First-principles data

| Crystal | Symmetry | Method | Theoretical density [g/cm^3] | avg. NN distance rNN [angstrom] | Lattice parameter along the a axis [angstrom] | Lattice parameter b [angstrom] | Cell length c [angstrom] | Interaxial angle β in the conventional cell [degrees] |
|---|---|---|---|---|---|---|---|---|
| AlScGa6N8 | No. 12 | r2SCAN | 6.562 | 2.062 | 9.410 | 4.288 | 8.452 | 116.6 |